Computed values

Task: estimate the DFT (PBE) result for rhombohedral Fe₃AuSi₆ (#166).
Answer: ΔHf -0.22 eV per atom

Task: estimate the DFT (PBEsol) result for orthorhombic Sn₂GeSi (#25) (-0.75% equibiaxial strain in (001)).
Answer: N(E) within ~0.2 eV of EF 0.064 states/eV per atom, energy relative to the unstrained structure 1.039 meV per atom and mean in-plane stress (negative in compression) -0.714 GPa